{"formula": "Hf6In5Sb", "sg": "Cmmm, orthorhombic", "xc": "DFT (PBEsol)", "formation energy from the elements [eV/atom]": -0.23}
{"formula": "YAu2In", "case": "thin (11-20)-oriented layer, ca. 9 Å thick, in the ordered crystal's own setting", "xc": "BEEF-vdW", "E_vac − EF [eV]": 4.25}